| Compound | Space group | Case | Functional | Remark | Substitution energy [eV] |
|---|---|---|---|---|---|
| SnCd$_2$O$_4$ | Pbam, orthorhombic | substitutional phosphorus impurity at the oxygen site (5-fold site), 1 out of 16 | SevenNet-0+D3(BJ) (machine-learned potential) | - | 3.89 |
| MnSc$_2$S$_4$ | I4$_1$/amd, tetragonal | substitutional indium impurity at the scandium site, 1 out of 8 | r2SCAN-L | not the ground state; doubtful: it includes the strain energy of another functional's geometry | 3.64 |
| A15 NiV$_3$ | - | substitutional titanium impurity at the nickel site, 1 out of 8 | MACE-MPA-0 (machine-learned potential) | - | 1.09 |
| Al$_6$Fe | Cmcm, orthorhombic | substitutional hafnium impurity at the aluminum site (site 2 of 3), 1 out of 24 | DFT-HSE06 | - | -0.17 |